1. ZrSiTe(100) [#129], 3.7 Å thin film: PBE work function 4.46 eV
2. In2Al5(11-20) [#166], 4.6 Å thin film: PBE work function 4.13 eV
3. Ta3CrSe8, nanosheet: HSE06 (remark: doubtful: this k-mesh is coarse for a metal) work function 4.77 eV
4. B19 WIr(100) [#51], 13.3 Å thin film: PBEsol work function 5.10 eV
5. HfWC(11-20) [#156], 7.7 Å thin film: PBEsol work function 3.56 eV
6. WMo2, (110) film, about 9 Å thick, with Ta for the outermost Mo: PBEsol work function 4.81 eV
7. Bi2Pd(100) [#139], 5.0 Å thin film: r²SCAN work function 4.00 eV
8. ZrW2TiC4(010) [#12], 6.2 Å thin film: PBE work function 3.89 eV
9. WMoSi4(001) [#141], 7.8 Å thin film: PBE work function 4.49 eV
10. Sc2V [P-6m2], (11-20) surface, 4.7 Å film: PBE work function 2.76 eV
11. TaMo3Se8, neutral Se vacancy (site 4 of 4) in a sheet, 36-atom cell: PBEsol (remark: doubtful) work function 5.41 eV
12. Co3Se4, (001)-cut slab, ~11 Å thick, outermost Se replaced by Te: PBEsol work function 4.64 eV
13. PdNiSi2(100) [#31], 5.1 Å thin film: PBEsol work function 4.59 eV
14. AuCu3Sn4(010) [#12], 6.3 Å thin film: PBEsol work function 4.44 eV
15. VPtSi(110) [#216], 6.1 Å thin film: PBEsol work function 4.74 eV
16. Al2Cu(010) [#63], 17.5 Å thin film: r2SCAN+D3(BJ)-ATM work function 4.46 eV
17. GeCrTe3, neutral Cr-site vacancy (V_Cr) in a sheet, cell size N_atoms = 30: r²SCAN (remark: doubtful) work function 5.41 eV
18. bcc K(111), 7.6 Å thin film: PBE work function 2.18 eV [observed: K (bcc, Im-3m): work function 2.3 eV (polycrystal, photoelectric)]
19. NbCoTe2 [#14], nanosheet, layer number N = 1: PBE+D3(BJ) work function 4.35 eV
20. MgCd [Pmma], (110) surface, 5.5 Å film: LDA work function 4.21 eV
21. Si3C2Ge(100) [#119], 6.5 Å thin film: LDA work function 4.64 eV
22. ZrCuSi2(100) [#129], 5.5 Å thin film: WC work function 4.07 eV
23. SrPtSi(001) [#198], 9.7 Å thin film: PBEsol work function 3.42 eV
24. WP2 [Cmc21], (010) surface, 5.6 Å film: r²SCAN work function 5.08 eV
25. NbWS4, P atom occupying a S lattice site (P_S) (next to 1 Nb and 2 W) in a sheet, 6.25% P-doped: PBEsol (remark: doubtful) work function 5.89 eV
26. CaBi2 [Cmcm], (001) surface, 6.8 Å film: optB88-vdW work function 3.83 eV
27. Fe3Co(010) [#65], 4.0 Å thin film: r²SCAN work function 4.81 eV
28. Al3Ag, (111)-cut slab, ~9 Å thick, outermost Ag replaced by Ga: PBEsol work function 3.97 eV
29. Bi2Te3, Zn atom occupying a Bi lattice site (Zn_Bi) in a sheet, 25% Zn-doped: PBEsol (remark: doubtful) work function 5.45 eV
30. CoCuAl(110) [#107], 6.0 Å thin film: PBEsol work function 4.81 eV
31. orthorhombic RuTe2(100), 10.7 Å thin film: rev-vdW-DF2 work function 4.05 eV
32. CoAgAl(11-20) [#156], 4.2 Å thin film: PBE work function 4.24 eV